Calculated properties

| crystal | space group | case | method | remark | formation energy E_f [eV] |
|---|---|---|---|---|---|
| Cd4Zn3Te7 | Imm2 | neutral Zn vacancy (site 3 of 3), 28-atom cell, from the pure elements | r²SCAN+D4 | doubtful: it includes the strain energy of another functional's geometry | 2.8 |
| Pd-Ni-Cu-In compound PdNiCuIn2 | P3m1, No. 156 | neutral In_{Pd} defect, 30-atom cell, from the pure elements | MACE-MPA-0 (machine-learned potential) | - | 0.7 |
| Sr-Au compound Sr7Au3 | P63mc, No. 186 | neutral V_{Sr} defect (site 2 of 3), 40-atom cell, Sr-rich | r²SCAN | - | 1.6 |
| ZrGe2Si3N8 | Imm2, No. 44 | neutral V_{Ge} defect, 28-atom cell, from the pure elements | optPBE-vdW | doubtful: it includes the strain energy of another functional's geometry | 6.3 |
| ordered Sn0.25Si0.25Ge0.5 | Pm, No. 6 | neutral V_{Sn} defect (next to 3 Ge and 1 Sn), 32-atom cell, from the pure elements | LDA | doubtful: it includes the strain energy of another functional's geometry | 2.7 |
| Pt-Cu compound Pt5Cu | Cmmm, No. 65 | neutral V_{Cu} defect, 36-atom cell, Pt-rich | r²SCAN | - | 0.6 |
| Ge4Sb2Te7 | R-3m | neutral Te-on-Sb antisite, 52-atom cell, from the pure elements | PET-MAD-S 1.6 (machine-learned potential) | doubtful: it includes the strain energy of another functional's geometry | 1.0 |
| Hf-Pd-Ni-Al compound HfPdNiAl | P-3m1, No. 164 | neutral Pd_{Hf} defect, 32-atom cell, from the pure elements | GGA-PBEsol | - | 1.8 |